{"compound": "ionization of [GaF(H2O)5]²⁺ in water to H⁺ and the conjugate base [GaF(OH)(H2O)4]⁺", "method": "r²SCAN-D4/SMD//B3LYP-D4 with no outer waters and a literature proton hydration energy", "remark": "the same calculation in ωB97M-V/SMD missed its lab check; the method's mean absolute error on like measurements is 4.0 log units", "pKa at 25 °C": -1.5}
{"compound": "F-Si(100) surface (2×1, 1 F on each dimer atom)", "system": "etch step (*O)(*Si)(*SiF)SiF + HF(g) → (*O)(*SiF)SiF2 + *SiH (HF breaking the Si-Si back bond; O inserted in one of its back bonds), lateral cell size: 1.18 nm²", "method": "r²SCAN+rVV10", "Si-F distance at the transition state (a bond that the reaction forms) [Å]": 1.88, "Si-H distance at the transition state (a bond that the reaction forms) [Å]": 2.11, "F-H distance at the transition state (a bond that the reaction breaks) [Å]": 1.01, "Si-Si distance at the transition state (a bond that the reaction breaks) [Å]": 2.79, "lower bound on the transition state's imaginary frequency [cm-1]": 367}
{"compound": "adsorbed CCHCHC(CC)CC on Ru(10-11)", "method": "rev-vdW-DF2", "net Bader charge on the adsorbate [e]": -1.99, "work function change on adsorption (one adsorbate per 0.93 nm²) [eV]": -0.36, "highest harmonic wavenumber of the adsorbate [cm-1]": 3057}
{"compound": "pseudomorphic iridium on platinum (110)", "method": "r²SCAN+rVV10", "remark": "this method missed its lab check on wetting; the program warned about an electronic state; the slab's magnetism may be an artefact", "energy per atom to add monolayer 1 from the unstrained bulk metal (negative if it wets) [eV]": 0.73, "energy per atom to add monolayer 2 from the unstrained bulk metal [eV]": 0.03, "energy per atom to add monolayer 3 from the unstrained bulk metal [eV]": 0.14, "change in surface energy from the first monolayer, against the bulk metal [J/m²]": 1.07, "binding energy per atom of the first monolayer against free atoms (positive if bound) [eV]": 6.85, "energy per atom to bury the first monolayer under the substrate's top layer [eV]": -0.40}
{"compound": "clean W(110) surface", "system": "reaction Ta(NtBu)(NMe2)3 → Ta(NMe2)3* + NtBu* (Ta(NtBu)(NMe2)3 = (tert-butylimido)tris(dimethylamido)tantalum), 1.13 nm² slab cell, gas phase at 10 Pa", "method": "transition-state theory on optB88-vdW//r²SCAN+rVV10", "remark": "r2SCAN+rVV10 missed its lab check on sticking probabilities; crowded by its periodic images; with estimated vibrations", "log10 of the rate constant of the reaction from the adsorbed state in s⁻¹ (250 °C)": 5.4}
{"compound": "individual Zn adatom on the bare Ta-terminated (0001) face of θ-phase TaN", "method": "rev-vdW-DF2", "remark": "the same calculation in r2SCAN+rVV10 missed its lab check on barriers", "hopping diffusion barrier in the easiest direction [eV]": 0.227}
{"compound": "Si36O75H6 model of amorphous SiO2 with a 1:6 OH-to-Si ratio", "system": "one CO molecule, static geometry at the minimum-energy site of one simulation cell, centre 3.27 Å from the closest atom of the guest-free glass, closest contact C···O = 3.13 Å", "method": "r²SCAN+rVV10", "remark": "the glass is a bond-switching model", "Bader charge of the molecule [e]": 0.00, "bond length in the molecule [Å]": 1.136, "largest displacement of an atom of the glass [Å]": 0.05, "strain energy of the glass [eV]": 0.00}
{"compound": "Pca2_1 HfO2 (001) slab in vacuum (4 cation layers)", "system": "polar along c, each face carrying 2 H2O per 26 Å² surface cell", "method": "PBEsol on r²SCAN+rVV10 geometries", "remark": "not checked against measurements; it may have no barrier to the lower form; sensitive to the arrangement of H; only metastable", "vacuum level at the polarization's positive face minus that at its negative face [eV]": -0.60}
{"compound": "a-SiO2 with 4.1 surface OH sites per nm²", "system": "etch step (*O)SiF3 + HCOOH(g) → *OH + SiF3(OCHO)(g) (HCOOH breaking the last Si-O back bond; once the site has reacted with 2 HF), initial coordination shell of the reacting Si: 3 F at 1.56, 1.57 and 1.57 Å plus 1 O at 1.60 Å, scissile bond 1.60 Å, supercell area 1.45 nm²", "method": "r²SCAN+rVV10", "remark": "one patch of a glass that a learned potential made; one site of one small amorphous model; the surface is metastable, as it has a lower form", "highest occupied level of the slab (before the step, relative to vacuum) [eV]": -8.19, "lowest unoccupied level of the slab (before the step, relative to vacuum) [eV]": -1.76, "highest occupied level of the slab (after the step, with any gaseous product gone, relative to vacuum) [eV]": -8.10, "lowest unoccupied level of the slab (after the step, with any gaseous product gone, relative to vacuum) [eV]": -1.70}
{"compound": "gas-phase EI fragmentation SnCl2Br2 + e⁻ → [SnClBr2]⁺ + Cl + 2e⁻", "method": "r²SCAN-D4//ωB97X-D3(BJ)", "remark": "not checked against measurements", "thermochemical threshold energy at 0 K [eV]": 11.88}
{"compound": "loss of one Cl atom from adsorbed SiClCH3 to the Mo(110) surface, leaving SiCH3* and Cl*", "method": "optB88-vdW//rev-vdW-DF2", "remark": "the same calculation in rev-vdW-DF2 missed its lab check; the saddle is mainly another motion than the bond's breaking", "activation barrier from the adsorbed reactant [eV]": 0.00}
{"compound": "anatase TiO2 with 1 Zn for Ti and 1 O vacancy in 12 formula units", "system": "lowest arrangement found, stress-free, space group Cm", "method": "r²SCAN+rVV10", "remark": "not checked against measurements", "shortest lattice constant [Å]": 3.726, "middle lattice constant [Å]": 3.805, "longest lattice constant [Å]": 9.807, "volume per formula unit [Å³]": 34.76, "largest displacement from an ideal site [Å]": 0.92}